Calculated properties

## Fe5Si2B (space group I4/mcm)
r2SCAN results
site magnetic moment (max.): 2.34 μ_B
μ_0M: 0.00 T
absolute spin polarisation at the Fermi level: 0.00 %
min(E_non-FM) − E_FM: -5 meV per magnetic atom

## Fe2O2(TeO3) (space group P21/c)
r2SCAN+U, with HSE06's ε∞ results
highest Γ-point phonon frequency including LO–TO splitting: 789 cm^-1
maximum principal refractive index n_max: 2.29

## CaCd2Te3 (space group Cc)
AMSET without the carriers' screening of phonons (r2SCAN's bands fitted to HSE06's, with spin-orbit coupling) results
Seebeck coefficient calculated with AMSET at 900 K and an electron concentration of 10¹⁹ cm⁻³: -239 μV/K
Fröhlich scattering rate for electrons in the pristine material at 900 K: 172.9 per ps
Fröhlich scattering fraction for electrons in the impurity-free crystal at 900 K: 94 %

## Hf3GeN (space group Cmcm)
anisotropic Eliashberg theory in r2SCAN results
superconducting transition temperature from anisotropic Eliashberg theory with the r2SCAN functional: 0.5 K